Simulation summary

Ru₅Ni₃ (P6̄m2), Ag_Ru (site 2 of 3), 20% Ag by OFR2 -> electronic DOS in a window of about ±0.4 eV centered on the Fermi energy 1.257 states/eV per atom